Simulation summary

Calculations on ScZnAlSn (Pmmm) with r2SCAN yield a bulk elastic modulus of 80 GPa.
Calculations on MgCd<sub>4</sub>O<sub>5</sub> (I-4) with r2SCAN yield a bulk elastic modulus of 111 GPa.
Calculations on KNaV<sub>4</sub>O<sub>9</sub>·2H<sub>2</sub>O (C2/c) with r2SCAN+U yield a bulk elastic modulus of 49 GPa.
Calculations on MgCd<sub>2</sub>ZnTe<sub>4</sub> (I-4) with r2SCAN+rVV10 yield a bulk elastic modulus of 44 GPa.
With r2SCAN, we obtain for IrPtSi (F-43m) a bulk elastic modulus of 260 GPa.
With r2SCAN, we obtain for In<sub>3</sub>CrS<sub>6</sub> (R3) a bulk elastic modulus of 87 GPa.
With r2SCAN, we obtain for CaAgF<sub>3</sub> (Pnma) a bulk elastic modulus of 69 GPa.
With r2SCAN, we obtain for Hf<sub>2</sub>Ni<sub>12</sub>P<sub>7</sub> (P-6) a bulk elastic modulus of 210 GPa.